DFT results

Within HSE, Mo on Li's site in ferroelectric LiNbO3 in R3c is found to have a r_min(Mo–O), charge state q = +5 of 1.81 Å, a Δr(Mo) from the lattice site, q = +5 of 0.09 Å, a r_min(Mo–O), charge state q = +4 of 1.80 Å, a Δr(Mo) from the lattice site, q = +4 of 0.12 Å, a r_min(Mo–O), charge state q = +3 of 1.94 Å and a Δr(Mo) from the lattice site, q = +3 of 0.14 Å.